GaN, Pd atom occupying a Ga lattice site (Pd_Ga), charge 0, spin 3/2, about C3v symmetry, nucleus: Ga with 4 N at 1.93 to 1.95 Å, 3.21 Å from the atom with the most spin, mean of 6 alike; r2SCAN on HSE06 geometries; quadrupole coupling eQVzz/h of ⁶⁹Ga: -4.41 MHz; net spin on the atom (in its Voronoi cell): 0.005 electrons